Computed values

| formula | space group | case | method | result |
|---|---|---|---|---|
| Ru3Co2Rh3 | Pmm2 | +4.5% shear deformation between [010] and [001] | PET-OMat-S (machine-learned potential) | total energy per atom referenced to zero strain 8.200 meV/atom; tangential stress 4.416 GPa |
| 36H-SiC | - | (0001) biaxial strain, ε = +1% | PET-OMAD-S+D3(BJ) (machine-learned potential) | total energy per atom referenced to zero strain 3.670 meV/atom; average of the two in-plane principal stresses (tension taken as positive) 5.663 GPa |